Calculated properties

A Ga atom (bonded to 4 O; 3.40 Å from the defect) at an O vacancy (charge 0; the missing O was bonded to 2 In and 2 Zn; nearest metals In at 1.5 Å, Zn at 2.3 Å, In at 2.3 Å, Zn at 3.3 Å and Ga at 3.4 Å) in amorphous InGaZnO4 of low density (5.24 g/cm³) was studied in r2SCAN meta-GGA (remark: such values missed their lab check; a learned potential made the glass), where its quadrupole coupling C_Q of ⁷¹Ga equals 16.5 MHz and its field-gradient asymmetry η equals 0.72.
A C atom (bonded to 3 H and Si; C-Si 1.87 Å; one of 5 alike) of intact adsorbed SiMe3(NHSiMe3) on dehydrated amorphous SiO$_2$ with strained, exposed Si sites and 1.4 free OH/nm² (0.69 nm⁻² coverage) was studied in r²SCAN on r²SCAN+rVV10 geometries (remark: one small patch, and a learned potential made the glass; the surface is metastable, as it has a lower form), where its Bader charge of C (ground state) equals -0.78 e, its Bader charge of C (with the core hole, counting its charge) equals -1.41 e, its adsorbate's gain of Bader electrons with the core hole (which overstates the charge transfer) equals 0.07 and its range of the initial-state C 1s shifts over the like atoms (highest less lowest) equals 0.19 eV.